DFT results

[PBEsol on HSE06 geometries] diamond cubic Si (space group Fd-3m), interstitial Fe, charge 0, spin 1, about Td symmetry, nucleus: Si with 4 Si at 2.36 Å, 5.94 Å from the atom with the most spin, mean of 12 alike: net spin on the atom (in its Voronoi cell) = 0.002 electrons